First-principles data

compound & space group & method & result & experimental value \\
\hline
Ti$_{6}$N$_{2}$H & P$\bar{3}$1m & r²SCAN & mass per unit volume 4.76 g/cm3; energy of cohesion 5.48 eV per atom; electronic DOS g(E$_{F}$) 0.727 per eV per atom & - \\
Co$_{2}$Ni$_{3}$Al$_{4}$ & P$\bar{3}$1m & r²SCAN & mass per unit volume 6.35 g/cm3; energy relative to competing phases 33 meV per atom; energy of cohesion 4.74 eV per atom; electronic DOS g(E$_{F}$) 0.42 per eV per atom & - \\
Sr3Cu2P2Se & R-3m & r2SCAN+rVV10 & mass per unit volume 4.86 g/cm3; energy of cohesion 4.29 eV per atom & - \\
ZnMoO$_{4}$·H$_{2}$O & Fddd & r²SCAN & mass per unit volume 2.71 g/cm3; energy relative to competing phases 61 meV per atom; energy of cohesion 4.50 eV per atom & - \\
Rh3In6Sn & R-3m & r²SCAN & mass per unit volume 8.91 g/cm3; energy relative to competing phases 20 meV per atom; energy of cohesion 3.80 eV per atom; electronic DOS g(E$_{F}$) 0.38 per eV per atom & - \\
ThOI$_{2}$ & C2/m & r2SCAN+rVV10 & mass per unit volume 6.15 g/cm3; energy relative to competing phases 47 meV per atom; energy of cohesion 5.48 eV per atom & - \\
MgGa$_{2}$O$_{4}$ (magnesium gallium oxide) & R3m & r²SCAN & mass per unit volume 5.28 g/cm3; energy relative to competing phases 33 meV per atom; energy of cohesion 5.04 eV per atom & MgGa2O4 (spinel, Fd-3m): density = 5.317 g/cm³ (single crystal, X-ray density) \\
K$_{2}$TeS$_{2}$ & Cmc2$_{1}$ & r2SCAN+rVV10 & mass per unit volume 3.13 g/cm3; energy relative to competing phases -27 meV per atom; energy of cohesion 3.08 eV per atom & - \\
RhF$_{3}$ (rhodium(III) fluoride) & R$\bar{3}$c & r2SCAN+rVV10 & mass per unit volume 5.81 g/cm3; energy relative to competing phases -271 meV per atom; energy of cohesion 3.95 eV per atom & - \\
Sr$_{2}$ZrO$_{4}$ & Cmce & r2SCAN+rVV10 & mass per unit volume 5.13 g/cm3; energy relative to competing phases 24 meV per atom; energy of cohesion 6.49 eV per atom & - \\
brannerite-type ZnV2O6 & C2/m & r2SCAN+U & mass per unit volume 4.37 g/cm3; energy relative to competing phases 4 meV per atom & ZnV2O6 (C2): density = 4.38 g/cm³ (single crystal, X-ray density) \\
Y2O2(TeO3) & P21/m & r²SCAN & mass per unit volume 5.16 g/cm3; energy relative to competing phases 42 meV per atom; energy of cohesion 5.96 eV per atom & - \\
ScAu4 & I4/m & r2SCAN+rVV10 & mass per unit volume 15.87 g/cm3; energy relative to competing phases -39 meV per atom; energy of cohesion 4.48 eV per atom; electronic DOS g(E$_{F}$) 0.28 per eV per atom & - \\
NaCaSb$_{3}$O$_{9}$ & P$\bar{1}$ & r²SCAN & mass per unit volume 4.91 g/cm3; energy relative to competing phases 53 meV per atom; energy of cohesion 4.51 eV per atom & - \\
Li$_{2}$PdSb & Fm$\bar{3}$m & r²SCAN & mass per unit volume 6.47 g/cm3; energy relative to competing phases 168 meV per atom; energy of cohesion 2.98 eV per atom; electronic DOS g(E$_{F}$) 0.31 per eV per atom & - \\
BaYAuTe$_{3}$ & Cmcm & r²SCAN & mass per unit volume 6.89 g/cm3; energy relative to competing phases -4 meV per atom; energy of cohesion 4.19 eV per atom & - \\